DFT results

compound  case  theory  remark  mean bond distance from F to its 2 nearest-neighbor cations at the surface the polarization points away from [Å]  average Bader charge of F bonded to 2 cations at the negative polar face [e]  mean bond distance from O to its 2 nearest-neighbor cations at the surface the polarization points away from [Å]  average Bader charge of O bonded to 2 cations at the negative polar face [e]  mean bond distance from O to its 3 nearest-neighbor cations at the surface the polarization points away from [Å]  average Bader charge of O bonded to 3 cations at the negative polar face [e]
a free-standing (111) film of 5 cation layers cut from polar orthorhombic (Pca21) ZrO2  polar axis c, 1×2 cell, with 1 × (F⁻ added on the positive face and O replaced by F on the negative face) per 92 Å² cell  r²SCAN+rVV10  not checked against measurements  2.19  -0.79  2.00  -1.26  2.15  -1.34